Computed values

## amorphous InGaZnO$_4$, O atom (bonded to 2 Ga and 1 Zn; 3.57 Å from the defect) at interstitial H (charge -1; as a hydroxyl; nearest metals Zn at 2.5 Å, Ga at 2.7 Å, Zn at 2.7 Å, In at 2.8 Å and Zn at 2.8 Å)
r²SCAN results
remark: not checked against measurements; a learned potential made the glass; metals trap two of the electrons, and in HSE06 such forms are almost never as stable as charge +1; includes a lasting rearrangement of the glass; without the cell's charged background, about 0.2 eV higher per unit of positive charge; with the core hole its sign may differ
initial-state O 1s binding-energy shift (relative to its element's mean in the defect-free film): -0.19 eV
initial-state O 1s binding-energy shift (relative to the same atom without the defect): 0.14 eV